{"formula": "MgGa9Al2", "sg": "P4/mmm", "xc": "r2SCAN", "real part of the relative permittivity at 633 nm": -59, "imaginary dielectric function ε2(633 nm)": 18}
{"formula": "Ti10CSb6", "sg": "P-31m", "xc": "r2SCAN", "optical reflectivity R at 450 nm [%]": 45, "optical reflectivity R at 550 nm [%]": 48, "optical reflectivity R at 633 nm [%]": 49, "optical reflectivity R at 650 nm [%]": 50}
{"formula": "Ba5Ga3", "sg": "I4/mcm", "xc": "r2SCAN", "barium 5p occupation number per atom": 6.0, "occupied Ba 5p band center relative to the Fermi level [eV]": -14.29, "gallium 4s occupation number per atom": 1.6, "occupied Ga 4s band center relative to the Fermi level [eV]": -5.49, "gallium 4p occupation number per atom": 3.1, "occupied Ga 4p band center relative to the Fermi level [eV]": -0.92}
{"formula": "Ba2PdHfO6", "sg": "Fm-3m", "xc": "r2SCAN", "Vzz at the Ba nucleus [×10²¹ V/m²]": 0.00, "Vzz at the Pd nucleus [×10²¹ V/m²]": 0.00, "Vzz at the Hf nucleus [×10²¹ V/m²]": 0.00, "Vzz at the O nucleus [×10²¹ V/m²]": 12.1, "asymmetry parameter of the electric field gradient at O": 0.00, "O quadrupolar coupling constant CQ (absolute value) [MHz]": 7.47}
{"formula": "HfZrCS", "sg": "P63mc", "xc": "r2SCAN", "hafnium 5d occupation number per atom": 2.9, "zirconium 4d occupation number per atom": 3.0, "occupied Zr 4d band center relative to the Fermi level [eV]": -3.69, "carbon 2p occupation number per atom": 3.3, "occupied C 2p band center relative to the Fermi level [eV]": -3.84, "sulfur 3p occupation number per atom": 4.6}
{"formula": "Sr4CrNb3O12", "sg": "Im-3m, no. 229", "xc": "r2SCAN+U", "formation energy from the elements [eV/atom]": -3.14}
{"formula": "Ir2Ga9", "sg": "Pc, no. 7", "xc": "r2SCAN", "NN Ir–Ga separation [Å]": 2.49}
{"formula": "AgAuIn4", "sg": "P4/mmm, no. 123", "xc": "r2SCAN", "imaginary part of the interband dielectric function at 3 eV": 5.5, "imaginary part of the interband dielectric function at 5 eV": 2.6}
{"formula": "Ca4GaSn", "sg": "C2/c, no. 15", "xc": "r2SCAN", "D(EF) [per eV per atom]": 0.39}
{"formula": "Rb3GePSe7", "sg": "P-1, no. 2", "xc": "r2SCAN+rVV10", "selenium 4p occupation number per atom": 4.6, "occupied Se 4p band centre relative to the VBM [eV]": -1.96}
{"formula": "Ca8Pt2Cu", "sg": "Cm, no. 8", "xc": "r2SCAN", "C44 [GPa]": 8.6, "C55 [GPa]": 11.0, "C66 [GPa]": 3.7, "C15 [GPa]": -6.5, "C25 [GPa]": -0.6, "C35 [GPa]": 4.0}
{"formula": "Cs2CuVSe4", "sg": "Fddd, no. 70", "xc": "r2SCAN+rVV10 shifted to the HSE06 gap", "na(589 nm)": 2.93, "real part of the refractive index for E ∥ b at 589 nm": 2.58, "index of refraction for c-polarized light (589 nm)": 2.51}